DFT results

| crystal | symmetry | case | expt. | functional | remark | result |
|---|---|---|---|---|---|---|
| Y3Co | Pnma, orthorhombic | - | - | r2SCAN | - | E_form -0.06 eV per atom |
| CuInO3(11-20) | R3m, rhombohedral | 6.8 Å slab | - | HSE06 | - | calculated band gap 1.05 eV |
| AuInBi | P63mc, hexagonal | - | - | PET-OMat-S (machine-learned potential) | - | E_form -0.09 eV per atom |
| NbRuCo | P63/mmc | (11-20) surface, 8.4 Å film | - | PBEsol | - | density of states within about 0.2 eV of the Fermi energy 0.796 states/eV per atom |
| MgZnO2 | P2/m, monoclinic | - | Mg0.5Zn0.5O (alloy): band gap 4.5 eV (film) | r2SCAN+D4 | - | calculated maximum gap around the Fermi energy 2.892 eV; calculated occupied-unoccupied gap 2.892 eV |
| MgCd2ZnO4 | C2/m, monoclinic | mercury substitutional on cadmium (Hg_Cd), sublattice concentration 1/8 | - | PBEsol | - | calculated maximum gap around the Fermi energy 0.285 eV; calculated occupied-unoccupied gap 0.285 eV |
| HfTiGe(001) | I4/mmm, tetragonal | 22.1 Å slab | - | WC | - | density of states within about 0.2 eV of the Fermi energy 0.951 states/eV per atom |
| SrSnO3 | Imma, orthorhombic | ruthenium substitutional on tin (Ru_Sn), sublattice concentration 1/6 | - | r2SCAN | - | total spin moment per cell 2 Bohr magnetons; maximum local spin moment 1.463 Bohr magnetons |
| Ta2MoGa2 | P4/mbm | (100) surface, 10.0 Å film | - | r2SCAN | - | mean nearest-neighbor separation 2.584 angstrom; height difference between the highest and lowest nuclei in the film 9.127 angstrom; shortest nearest-neighbor distance 2.466 angstrom |
| Rh5Pd(101) | P4/mmm, tetragonal | 10.4 Å slab | - | r2SCAN | - | surface energy per unit area 2.37 J m-2 |
| Ba2Y2Ge2O(100) | I4/mmm, tetragonal | 9.3 Å slab | - | r2SCAN | - | mean nearest-neighbor separation 2.736 angstrom; height difference between the highest and lowest nuclei in the film 7.935 angstrom; shortest nearest-neighbor distance 2.239 angstrom |
| ringwoodite (Mg2SiO4) | - | molybdenum substitutional on magnesium (Mo_Mg), sublattice concentration 1/16 | - | PBEsol | - | substitution energy 5.16 eV |
| Ta2CrPd9 | P4/mmm, tetragonal | neutral chromium antisite on the tantalum site (Cr_Ta), 24 atoms/cell | - | r2SCAN | - | density of states within about 0.4 eV of the Fermi energy 0.513 states/eV per atom; spin polarisation near the Fermi level 57.26 %; total spin moment per cell 10.88 Bohr magnetons; maximum local spin moment 3.714 Bohr magnetons |
| Nb4AuSiC2 | P-6m2 | neutral C vacancy, 32-atom cell | - | HSE06 | - | density of states within about 0.4 eV of the Fermi energy 0.399 states/eV per atom |
| Ag4ZnIn2(100) | C2/m, monoclinic | 5.8 Å slab | - | r2SCAN | doubtful | density of states within about 0.2 eV of the Fermi energy 0.394 states/eV per atom |
| NaRhS2 | P-3m1, trigonal | - | - | PBEsol | - | calculated lowest direct bandgap 1.022 eV |